| Compound | Space group | System | Method | Result |
|---|---|---|---|---|
| GaSbP (P content 88.9%) | F-43m, cubic | random solid solution | r²SCAN+rVV10 | mean nearest neighbour distances (Ga–Sb) 2.57 Å; mean nearest neighbour distances (Ga–P) 2.36 Å |
| GaP0.933N0.067 | P63mc, hexagonal | random solid solution | r2SCAN | mean nearest neighbour distances (Ga–P) 2.36 Å; mean nearest neighbour distances (Ga–N) 2.06 Å |
| CoAlGa (Ga content 50%) | Pm-3m, cubic | random solid solution | r2SCAN | mean nearest neighbour distances (Co–Al) 2.46 Å; mean nearest neighbour distances (Co–Ga) 2.46 Å |
| Sr3Fe3Nb0.2Sb0.8Si2O14 | P321, trigonal | random solid solution | r²SCAN+U | mean nearest neighbour distances (Nb–O) 1.99 Å; mean nearest neighbour distances (Sb–O) 1.98 Å |